DFT results

wurtzite CdO | MACE-MPA-0 (machine-learned potential) | polycrystalline shear modulus in the Voigt-Reuss-Hill approximation: 18.30 GPa | Young's modulus (Voigt–Reuss–Hill average): 51.45 GPa | second-order elastic constant C11: 126.6 GPa | second-order elastic constant C12: 90.03 GPa | second-order elastic constant C13: 77.25 GPa | second-order elastic constant C33: 96.95 GPa
orthorhombic Ag3CuAl8 (space group C222, #21), +1.6% biaxial strain in the (001) plane | r2SCAN | computed bandgap: 0.00 eV
tetragonal Ba3ZrTi2O9 (space group P4mm, #99), at 15 GPa | vdW-DF2 | me*: 0.63 m₀
Mn3InC (space group Pm-3m) | PBEsol | DOS near EF (about ±0.2 eV): 0.875 states/eV per atom | spin polarisation in the vicinity of the Fermi level: -35.79 % | polycrystalline shear modulus in the Voigt-Reuss-Hill approximation: 120.5 GPa | Young's modulus (Voigt–Reuss–Hill average): 303.8 GPa | second-order elastic constant C11: 404.5 GPa | second-order elastic constant C12: 115.5 GPa